DFT results

K3NaTeSeO8 [P3m1] | DFT (r2SCAN) (remark: doubtful: the cell and its end members may not have kept one structure) | K3NaSe2O8–K3NaTe2O8 mixing energy (P-3m1 endmembers as reference): 5.898 meV atom⁻¹